Simulation summary

Compound  Space group  Case  Method  Result
Hf2TiCrN4  Cmmm  -  SOGGA11  density of electronic states g(E) within roughly 0.4 eV on either side of the Fermi level 0.570 states/eV per atom; spin polarization near EF -0.15 %; largest atomic spin magnetic moment 1.796 μ_B
rhombohedral MoCuF₆  R3̄  -  DFT-PBEsol  density of electronic states g(E) within roughly 0.4 eV on either side of the Fermi level 0.527 states/eV per atom; spin polarization near EF 96.77 %; largest atomic spin magnetic moment 1.103 μ_B
rhombohedral Ge₃Bi₂Te₆  R3m  under an applied pressure of 4 GPa  r2SCAN+rVV10  density of electronic states g(E) within roughly 0.4 eV on either side of the Fermi level 0.253 states/eV per atom
hexagonal Al₃NiNb₂  P6₃/mmc  +1.2% equibiaxial strain in (101̄0)  MVS  density of electronic states g(E) within roughly 0.4 eV on either side of the Fermi level 0.489 states/eV per atom
orthorhombic Bi₂In₃AgAu₃  C222₁  -  WC  density of electronic states g(E) within roughly 0.4 eV on either side of the Fermi level 0.374 states/eV per atom
MoW2S8  P-3m1  -  MS1  density of electronic states g(E) within roughly 0.4 eV on either side of the Fermi level 0.448 states/eV per atom
monoclinic Ir₆PdPtSi₄  Pm  -  DFT (r2SCAN)  density of electronic states g(E) within roughly 0.4 eV on either side of the Fermi level 0.470 states/eV per atom
orthorhombic CdAu₂GeTe₄  Pmm2  -  DFT (r2SCAN)  density of electronic states g(E) within roughly 0.4 eV on either side of the Fermi level 0.297 states/eV per atom; energy relative to the ordered I4̄2m structure 22.93 meV per atom